## amorphous HfO2 on an amorphous SiO2 substrate, O atom (bonded to 3 Hf at 2.06 to 2.22 Å; 2.2 Å from the defect's centre; 2.2 Å into the amorphous HfO2 from the interface) at an O vacancy with added H (charge +1; 1.2 Å into the amorphous HfO2 from the interface) in a stack
r2SCAN ΔSCF on HSE06 geometries results
remark: atoms' shifts narrowly missed their lab check; one small model of the interface
core-level O 1s binding-energy shift (relative to the same atom without the defect): 0.36 eV

## Au_3 on β-Si3N4(10-10) (4.5 NH2 nm⁻² and 4.5 NH nm⁻²), most stable horizontal arrangement
r2SCAN+rVV10 results
remark: may include a change of the surface itself
shortest Au-Au distance within the cluster: 2.60 Å
shortest distance to a surface N atom: 2.21 Å
net Bader charge on the cluster: -0.33 e
net Hirshfeld spin moment on the cluster: 0.8 μB
adhesion energy against the free cluster frozen in this shape (positive if bound): 3.59 eV

## OH-terminated α-cristobalite SiO2(101) with 4.9 single Si-OH groups per nm², band of the O-H stretch of weakly hydrogen-bonded OH bonded to Si (the 3rd highest in wavenumber of 3 such; one mode per cell) at the reacting site after the step Hf-O-H* + HfCl4 → Hf-O-HfCl3* + HCl (earlier: HfCl4 binds at O-H and loses Cl as HCl, then H2O replaces the grafted group's Cl with OH, releasing HCl (three times)), cell covering 1.6 square nanometres
rev-vdW-DF2 results
remark: such values missed their lab check in r2SCAN+rVV10; the product may have lower forms
harmonic wavenumber: 3494 cm-1

## H-saturated Si(100)-2×1 (two H per dimer, one on each Si), band of the bend of CH bonded to two C and Hf (mixed with the C-C stretch of CH bonded to two C and Hf; the 4th highest in wavenumber of 6 such; 2 modes per cell) at the reacting site after the step Si-H* + Hf(MeCp)2Me(OMe) → Si-Hf(MeCp)2(OMe)* + CH4, cell covering 1.2 square nanometres
r2SCAN+rVV10 results
remark: the product may have lower forms
harmonic wavenumber of the band's lowest mode: 951 cm-1
harmonic wavenumber of the band's highest mode: 956 cm-1

## monoclinic zirconia (P2_1/c), carbon interstitial, total spin moment of 1 μB in the +3 charge state and 0 μB in the +2 charge state, with a metastable structure in the +3 charge state
r²SCAN results
remark: one charge is never the lowest (negative U)
mass-weighted displacement ΔQ between the charge states (+3/+2): 2.14 amu^½ Å
largest displacement of an atom between the charge states (+3/+2): 0.17 Å

## InGaZnO4 (amorphous, low density, 5.53 g/cm³), O atom (of a hydroxyl; neighbours Zn at 1.96 Å (which has 5 O), Ga at 2.10 Å (5 O), Zn at 2.40 Å (5 O); H at 0.973 Å; 0.97 Å from the defect) at interstitial H (charge +1; as a hydroxyl; nearest metals Zn at 2.4 Å, Ga at 2.7 Å, Zn at 2.8 Å, Ga at 2.8 Å and Zn at 2.9 Å)
r2SCAN ΔSCF results
remark: a learned potential made the glass; without the cell's charged background, about 0.2 eV higher per unit of positive charge
core-level O 1s binding-energy shift (relative to its element's mean in the defect-free film): 0.91 eV

## dissociation of adsorbed SiH3CH3 into adsorbed CH3 and SiH3 on Si-terminated TaSi2(10-12) with 17.7 preadsorbed Ta atoms per nm², 1.53 nm² of surface per periodic cell
harmonic transition-state theory on rev-vdW-DF2 results
remark: this method missed its lab check on clean surfaces' barriers; it may split as it lands; the layer has a lower arrangement that the search missed; the barrier may be too high, as the path starts above the reactants' lowest state
log10 of the forward rate constant in s⁻¹ (200 °C): 5.3
log10 of the forward rate constant in s⁻¹ (300 °C): 6.6
log10 of the forward rate constant in s⁻¹ (400 °C): 7.6

## 4H-silicon carbide (P6_3mc), carbon interstitial paired with substitutional magnesium on the silicon site, at the k site of Si, total magnetic moment 1 μ_B for q = -1 and 0 μ_B for q = -2
HSE06 + one-dimensional multiphonon theory results
remark: such values missed their lab check badly, and real capture can be far faster
direct multiphonon capture cross-section at 300 K (electron capture at charge -1): 6.7e-17 cm²
direct multiphonon capture cross-section at 150 K (electron capture at charge -1): 1.9e-17 cm²
direct multiphonon capture cross-section at 450 K (electron capture at charge -1): 1.1e-16 cm²
direct multiphonon capture coefficient at 300 K (electron capture at charge -1): 1.3e-09 cm³/s
activation energy of the capture cross-section near 300 K (electron capture at charge -1): 0.04 eV

## amorphous In-Ga mixed oxide with a molar In-to-Ga ratio of 2:1, O atom (bonded to 4 In; 2.81 Å from the defect) at an O vacancy (charge +2; the missing O was bonded to 4 In; nearest metals In at 1.8 Å, In at 2.3 Å, In at 2.5 Å, In at 2.8 Å and Ga at 3.5 Å)
LAK on r2SCAN geometries results
remark: such values missed their lab check; a learned potential made the glass; includes a lasting rearrangement of the glass
quadrupole coupling C_Q of ¹⁷O: 4.13 MHz

## nickel monosilicide (Pnma), random substitution of silicon by aluminum, 6.2 defects per 100 lattice sites, i.e. 12% of the Si sublattice, static lattice, directionally averaged
LDA + Kubo-Greenwood on PBEsol geometries results
remark: over 15% unsure, as the sampled cells differ; the extrapolation to zero broadening is over 20% unsure
residual resistivity: 14.9 μΩ cm
residual resistivity per defect concentration: 2.4 μΩ cm per % of sites

## a-InGaZnO (In:Ga:Zn = 2:3:1), O atom (neighbours Ga at 1.85 Å (which has 5 O), Ga at 1.87 Å (5 O), In at 2.21 Å (5 O)), quenched, defect-free, sample ID 8, 1 eV broadening applied, energy calibrant: measured ZnO peak
r2SCAN with a full core hole results
remark: such values missed their lab check; a learned potential made the glass
onset of the O K-edge absorption (where the cross-section reaches 0.25 Mb): 532.32 eV
centroid of the O K-edge absorption (over 528 to 548 eV): 538.72 eV
peak energy of the O K-edge absorption (1st of 3 peaks): 534.3 eV
peak energy of the O K-edge absorption (2nd of 3 peaks): 539.2 eV
peak energy of the O K-edge absorption (3rd of 3 peaks): 545.9 eV

## Co(CH3CH(CH3)NCHCNCH(CH3)CH3)(iPr-dad) adsorbed on Co/Si-terminated CoSi2(110), iPr-dad: 1,4-diisopropyl-1,4-diazabutadiene
rev-vdW-DF2 results
remark: this method missed its lab check
formation energy (against Co(s), CH4(g), NH3(g) and H2(g)): 12.61 eV

## gas-phase dipolar dissociation e⁻ + Cr(CO)4(PF3) → Cr(CO)3(PF3)⁻ + CO⁺ + e⁻
ωB97M-V//ωB97X-D3(BJ) results
remark: not checked against measurements
thermochemical threshold energy at 0 K: 13.99 eV

## Ir_i in a-C:H with 36 at.% H, for q = -1, averaged over cells with only the lowest-energy site of each counted
r²SCAN results
remark: the glass is a bond-switching model; charge or spin leaves the guest in some cells
Bader charge of Ir: 0.41 e
net spin moment: 0.0 μB

## zincite (zinc oxide), substitutional sulfur on the oxygen site, charge 0, C3v symmetry, local vibrational mode: the 2nd highest of 2, mainly a stretch of Zn-S, in a phonon gap
RPBE at r2SCAN's lattice results
remark: its lab check passed, but had no case like this
harmonic wavenumber: 356 cm-1

## H in a subsurface interstitial site of stepped Ru(10-15), hydrogen overlayer of 9.9 atoms/nm² (10 per cell), most loosely bound atom at its most stable interstitial site 2.15–4.3 Å deep, others left adsorbed
rev-vdW-DF2 results
height of H above the clean surface's top atoms: -3.57 Å
distance from H to the nearest Ru: 1.92 Å
distance from H to the nearest other H of the layer: 4.88 Å
Bader charge of H: -0.17 e